orthorhombic perovskite PbZrO₃ (Pbam), manganese substitutional on zirconium (Mn_{Zr}), in the growth that favours it most, with chemical potentials relative to the elements of -4.33 eV for Mn and -9.04 eV for Zr / r2SCAN with HSE06 band edges (remark: not converged with the cell's size; not checked against measurements) / formation energy (charge +3, Fermi level at VBM) -0.32 eV
stibnite Sb₂S₃ (Pnma), interstitial carbon (Cᵢ), in the growth that favours it most, with chemical potentials relative to the elements of 0 eV for C / r2SCAN+rVV10 with HSE06 band edges (remark: a lower state may be missing; not checked against measurements) / formation energy (charge -2, Fermi level at VBM) 4.84 eV / formation energy (E_F = E_g/2) 2.94 eV
tausonite (SrTiO₃), lead substitutional on titanium (Pb_{Ti}), in the growth that favours it most, with chemical potentials relative to the elements of -1.39 eV for Pb and -8.87 eV for Ti / r2SCAN with HSE06 band edges (remark: not checked against measurements) / formation energy (charge 0, Fermi level at VBM) 1.04 eV / formation energy (charge -2, Fermi level at VBM) 7.25 eV / formation energy (E_F = E_g/2) 1.04 eV
alpha-Ga₂O₃ (R3̄c), cerium substitutional on gallium (Ce_{Ga}), in the growth that favours it most, with chemical potentials relative to the elements of -4.51 eV for Ce and -0.17 eV for Ga / r2SCAN with HSE06 band edges (remark: the defect may not keep this charge in a larger cell; not checked against measurements) / formation energy (charge +2, Fermi level at VBM) -0.74 eV
Al4Sb3As (P-43m), Ca on Al's site, an ordered alloy, in the growth that favours it most, with chemical potentials relative to the elements of -2.25 eV for Ca and -0.48 eV for Al / r2SCAN+rVV10 with HSE06 band edges (remark: not converged with the cell's size; not checked against measurements) / formation energy (charge 0, Fermi level at VBM) 2.23 eV
Ge4SeS3 (P-1), Sb on Se's site, an ordered alloy, in the growth that favours it most, with chemical potentials relative to the elements of 0 eV for Sb and -0.48 eV for Se / r2SCAN+rVV10 with HSE06 band edges (remark: not checked against measurements) / formation energy (charge +3, Fermi level at VBM) 1.36 eV / formation energy (charge +1, Fermi level at VBM) 1.28 eV / formation energy (charge 0, Fermi level at VBM) 1.48 eV / formation energy (charge -1, Fermi level at VBM) 1.78 eV / formation energy (E_F = E_g/2) 0.97 eV
In₃AlAs₄ (P4̄3m), bismuth substitutional on arsenic (Bi_{As}), an ordered alloy, in the growth that favours it most, with chemical potentials relative to the elements of 0 eV for Bi and -0.64 eV for As / r2SCAN+rVV10 with HSE06 band edges (remark: not converged with the cell's size; not checked against measurements) / formation energy (charge +1, Fermi level at VBM) 0.68 eV
GaAl₇N₈ (Cm), strontium substitutional on gallium (Sr_{Ga}), an ordered alloy, in the growth that favours it most, with chemical potentials relative to the elements of -1.28 eV for Sr and -0.27 eV for Ga / r2SCAN with HSE06 band edges + a polaron self-interaction correction (remark: not converged with the cell's size; not checked against measurements) / formation energy (charge 0, Fermi level at VBM) 5.11 eV
ZrSiO4 (I41/amd), Pd on Si's site, in the growth that favours it most, with chemical potentials relative to the elements of -0.08 eV for Pd and -7.11 eV for Si / r2SCAN with HSE06 band edges (remark: not converged with the cell's size; an unsure finite-size correction; not checked against measurements) / formation energy (charge -4, Fermi level at VBM) 20.46 eV
Si₂CN₄ (Aea2), bismuth substitutional on carbon (Bi_{C}), with chemical potentials relative to the elements of 0 eV for Bi and 0 eV for C / r2SCAN with HSE06 band edges + a polaron self-interaction correction (remark: the host itself is unstable; the chemical potentials are unsure; not converged with the cell's size; not checked against measurements) / formation energy (charge 0, Fermi level at VBM) 4.16 eV
InAl₃As₄ (P4̄3m), platinum substitutional on indium (Pt_{In}), an ordered alloy, with the pure elements as reservoirs / hybrid DFT (HSE06) (remark: a hybrid suits this metal reservoir poorly; not checked against measurements) / formation energy (charge -3, Fermi level at VBM) 6.61 eV
rhombohedral LiNbO₃ (R3c), rhodium substitutional on lithium (Rh_{Li}), in the growth that favours it most, with chemical potentials relative to the elements of 0 eV for Rh and -3.02 eV for Li / r2SCAN with HSE06 band edges (remark: not checked against measurements) / formation energy (charge +4, Fermi level at VBM) -8.62 eV / formation energy (charge +3, Fermi level at VBM) -7.28 eV / formation energy (charge +2, Fermi level at VBM) -5.52 eV / formation energy (charge +1, Fermi level at VBM) -1.70 eV / formation energy (charge 0, Fermi level at VBM) 2.02 eV / formation energy (charge -1, Fermi level at VBM) 6.46 eV
Dy2O3 (Ia-3), Au on Dy's site, on the 24d site with 6 O neighbours at a mean 2.28 Å, in the growth that favours it most, with chemical potentials relative to the elements of 0 eV for Au and -7.83 eV for Dy / r2SCAN with HSE06 band edges + a polaron self-interaction correction (remark: the guest's 4f shell is frozen; not checked against measurements) / formation energy (charge +1, Fermi level at VBM) 0.97 eV
zeta-Nb₂O₅, interstitial iron (Feᵢ), with the pure elements as reservoirs / hybrid DFT (HSE06) (remark: a lower state may be missing; an unsure finite-size correction; a hybrid suits this metal reservoir poorly; not checked against measurements) / formation energy (charge +6, Fermi level at VBM) -11.55 eV
tetragonal PbTiO₃ (P4mm), interstitial palladium (Pdᵢ), in the growth that favours it most, with chemical potentials relative to the elements of 0 eV for Pd / r2SCAN with HSE06 band edges (remark: a lower state may be missing; not checked against measurements) / formation energy (charge +2, Fermi level at VBM) -0.59 eV / formation energy (charge +1, Fermi level at VBM) 1.40 eV / formation energy (charge 0, Fermi level at VBM) 3.42 eV / formation energy (E_F = E_g/2) 2.46 eV
InAl₃P₄ (P4̄3m), platinum substitutional on indium (Pt_{In}), an ordered alloy, with the pure elements as reservoirs / hybrid DFT (HSE06) (remark: a hybrid suits this metal reservoir poorly; not checked against measurements) / formation energy (charge -2, Fermi level at VBM) 4.83 eV
Ge₄Se₃S (P1̄), interstitial silver (Agᵢ), an ordered alloy, in the growth that favours it most, with chemical potentials relative to the elements of 0 eV for Ag / r2SCAN+rVV10 with HSE06 band edges (remark: a lower state may be missing; not checked against measurements) / formation energy (charge +1, Fermi level at VBM) 0.50 eV / formation energy (charge -1, Fermi level at VBM) 2.40 eV / formation energy (E_F = E_g/2) 1.22 eV
Ta3N5 (Cmcm), Co on Ta's site, on the 4c site with 6 N neighbours at a mean 2.08 Å, with chemical potentials relative to the elements of 0 eV for Co and -1.68 eV for Ta / r2SCAN with HSE06 band edges (remark: not checked against measurements) / formation energy (charge -4, Fermi level at VBM) 11.12 eV / formation energy (E_F = E_g/2) 4.57 eV
rhombohedral LaAlO₃, rhenium substitutional on aluminum (Re_{Al}), in the growth that favours it most, with chemical potentials relative to the elements of 0 eV for Re and -4.56 eV for Al / r2SCAN with HSE06 band edges (remark: not checked against measurements) / formation energy (charge -2, Fermi level at VBM) 12.05 eV / formation energy (E_F = E_g/2) 1.08 eV
ZrO₂ (Pca2₁), lithium substitutional on zirconium (Li_{Zr}), in the growth that favours it most, with chemical potentials relative to the elements of -2.74 eV for Li and -8.99 eV for Zr / r2SCAN with HSE06 band edges (remark: not checked against measurements) / formation energy (charge +2, Fermi level at VBM) 2.52 eV
alpha-Bi₂Te₃, molybdenum substitutional on bismuth (Mo_{Bi}), in the growth that favours it most, with chemical potentials relative to the elements of -0.2 eV for Mo and -0.14 eV for Bi / r2SCAN+rVV10 with HSE06 band edges (remark: the defect may not keep this charge in a larger cell; not checked against measurements) / formation energy (charge +1, Fermi level at VBM) 1.16 eV
ScAl7N8 (Cm), Li on Al's site, an ordered alloy, on the 2a site with 4 N neighbours at a mean 1.91 Å, in the growth that favours it most, with chemical potentials relative to the elements of -0.56 eV for Li and -2.23 eV for Al / r2SCAN with HSE06 band edges (remark: the host itself is unstable; the chemical potentials are unsure; not checked against measurements) / formation energy (charge +2, Fermi level at VBM) 2.95 eV / formation energy (charge +1, Fermi level at VBM) 3.48 eV
GaAlSb₂ (P4̄m2), interstitial palladium (Pdᵢ), an ordered alloy, in the growth that favours it most, with chemical potentials relative to the elements of -1.36 eV for Pd / r2SCAN+rVV10 with HSE06 band edges (remark: a lower state may be missing; not checked against measurements) / formation energy (charge 0, Fermi level at VBM) 1.72 eV / formation energy (E_F = E_g/2) 1.72 eV
Al₇BN₈ (Cm), ruthenium substitutional on aluminum (Ru_{Al}), an ordered alloy, on the 4b site with 4 N neighbours at a mean 1.90 Å, with the pure elements as reservoirs / hybrid DFT (HSE06) (remark: a hybrid suits this metal reservoir poorly; not checked against measurements) / formation energy (charge -1, Fermi level at VBM) 8.77 eV / formation energy (charge -2, Fermi level at VBM) 12.79 eV / formation energy (charge -3, Fermi level at VBM) 17.08 eV